Computed values

SrLu2O4 (space group Pnma) | r2SCANh | computed minimum vertical gap between the valence and conduction bands 5.03 eV | volumetric mass density 8.58 g/cc | energy above the lowest-energy combination of other phases -26 meV per atom